{"formula": "SiSe2", "sg": "I-42d", "case": "B on Si's site", "xc": "derived from HSE06, and from the study of a defect (r²SCAN, against HSE06's band edges, with one trapped carrier's self-interaction removed)", "impurity acceptor level depth, measured from the closest band edge [eV]": 1.54}
{"formula": "KNaS4Sb2", "sg": "C2", "case": "Sn-for-Sb substitution (Sn(Sb))", "xc": "derived from HSE06, and from the study of a defect (r²SCAN+rVV10, against HSE06's band edges, with one trapped carrier's self-interaction removed)", "impurity acceptor level depth, measured from the closest band edge [eV]": 0.62}
{"formula": "O5Ta2", "sg": "I-4", "case": "Zr-for-Ta substitution (Zr(Ta))", "xc": "derived from HSE06, and from the study of a defect (r²SCAN, against HSE06's band edges)", "impurity acceptor level depth, measured from the closest band edge [eV]": 1.02}
{"formula": "DyNbO4", "sg": "I41/a", "case": "Zr-for-Nb substitution (Zr(Nb))", "xc": "derived from HSE06, and from the study of a defect (r²SCAN, against HSE06's band edges, with one trapped carrier's self-interaction removed)", "remark": "4f levels left out", "impurity acceptor level depth, measured from the closest band edge [eV]": 0.97}
{"formula": "S2Si", "sg": "I-42d", "case": "B-for-Si substitution (B(Si))", "xc": "derived from HSE06, and from the study of a defect (r²SCAN, against HSE06's band edges, with one trapped carrier's self-interaction removed)", "impurity acceptor level depth, measured from the closest band edge [eV]": 2.24}
{"formula": "Ga2KNaO4", "sg": "P2221", "case": "Zn-for-Ga substitution (Zn(Ga))", "xc": "derived from HSE06, and from the study of a defect (r²SCAN, against HSE06's band edges, with one trapped carrier's self-interaction removed)", "impurity acceptor level depth, measured from the closest band edge [eV]": 2.18}
{"formula": "F6H4La5O20Th5Y5", "sg": "Cm", "case": "Ca-for-Y substitution (Ca(Y))", "xc": "derived from HSE06, and from the study of a defect (r²SCAN, against HSE06's band edges, with one trapped carrier's self-interaction removed)", "impurity acceptor level depth, measured from the closest band edge [eV]": 1.02}
{"formula": "As9Bi7O24", "sg": "P1", "case": "Ge-for-As substitution (Ge(As))", "xc": "derived from HSE06, and from the study of a defect (r²SCAN+rVV10, against HSE06's band edges, with one trapped carrier's self-interaction removed)", "impurity acceptor level depth, measured from the closest band edge [eV]": 1.55}
{"formula": "Al2LiMg15Te18", "sg": "P-1", "case": "Na-for-Mg substitution (Na(Mg))", "xc": "derived from HSE06, and from the study of a defect (r²SCAN, against HSE06's band edges)", "impurity acceptor level depth, measured from the closest band edge [eV]": 1.05}
{"formula": "O6Se2Sn", "sg": "Pa-3", "case": "As-for-Se substitution (As(Se))", "xc": "derived from HSE06, and from the study of a defect (r²SCAN+rVV10, against HSE06's band edges, with one trapped carrier's self-interaction removed)", "impurity acceptor level depth, measured from the closest band edge [eV]": 1.95}
{"formula": "BaCa2O3", "sg": "P-3m1", "case": "Na-for-Ca substitution (Na(Ca))", "xc": "derived from HSE06, and from the study of a defect (r²SCAN, against HSE06's band edges, with one trapped carrier's self-interaction removed)", "impurity acceptor level depth, measured from the closest band edge [eV]": 0.82}
{"formula": "B2Mg3N4", "sg": "Ccce", "case": "Li-for-Mg substitution (Li(Mg))", "xc": "derived from HSE06, and from the study of a defect (r²SCAN, against HSE06's band edges, with one trapped carrier's self-interaction removed)", "impurity acceptor level depth, measured from the closest band edge [eV]": 1.85}